We ran PBEsol on a neutral strontium-on-yttrium antisite defect (Sr_Y) (site 3 of 3) in SrY3In4 (P4/mmm) (32-atom supercell, referenced to the pure elements) and found that its energy of formation is 0.52 eV.

We ran SevenNet-l3i5 (machine-learned potential) on a neutral Zr-on-Pt antisite in Zr6PtPd (Pm-3) (32-atom cell, from the pure elements) and found that its energy of formation is 2.64 eV.

When a neutral phosphorus-on-germanium antisite defect (P_Ge) in Ca2GeP2 (Cmc21) (30-atom supercell, referenced to the pure elements) is calculated with PET-OMAD-S (machine-learned potential), the energy of formation is 0.22 eV.

When a neutral H interstitial in MgPd2Ga (P4/mmm) (32-atom cell, from the pure elements) is calculated with HSE06 (remark: doubtful: it includes the strain energy of another functional's geometry), the energy of formation is 0.72 eV.

We ran PBEsol on a neutral Ga-on-Hf antisite (site 2 of 2) in Hf4GaAsN2 (P-6m2) (32-atom cell, from the pure elements) and found that its energy of formation is 3.16 eV.

We ran PET-MAD-S 1.6 (machine-learned potential) on a neutral aluminum vacancy defect (Vac_Al) in TiAlN2 (I-42d) (32-atom supercell, referenced to the pure elements) and found that its energy of formation is 1.47 eV.

When a neutral indium-on-aluminum antisite defect (In_Al) (site 2 of 2) in ordered In0.4Al0.6P (I-4m2) (30-atom supercell, referenced to the pure elements) is calculated with AM05 (remark: doubtful: it includes the strain energy of another functional's geometry), the energy of formation is 0.58 eV.

We ran PET-MAD-S 1.6 (machine-learned potential) on a neutral iridium vacancy defect (Vac_Ir) (6-fold site) in Y3Ir7B2 (C2/m) (36-atom supercell, referenced to the pure elements) and found that its energy of formation is 2.84 eV.

When a neutral interstitial hydrogen atom (H_i) in Hf2GeSiO8 (Cmmm) (24-atom supercell, referenced to the pure elements) is calculated with r²SCAN+D3(BJ)-ATM, the energy of formation is 0.92 eV.

We ran r2SCAN on a neutral Ga vacancy in InGaAlSb3 (Cm) (36-atom cell, from the pure elements) (remark: doubtful) and found that its energy of formation is 2.60 eV.

When a neutral Pb vacancy (site 2 of 3) in Pb5STe4 (C2/m) (30-atom cell, from the pure elements) is calculated with MACE-MPA-0 (machine-learned potential), the energy of formation is 1.37 eV.

We ran LDA on a neutral antimony vacancy defect (Vac_Sb) (site 5 of 8) in ordered In0.25Ga0.75Sb (R3m) (48-atom supercell, referenced to the pure elements) (remark: doubtful: it includes the strain energy of another functional's geometry) and found that its energy of formation is 2.13 eV.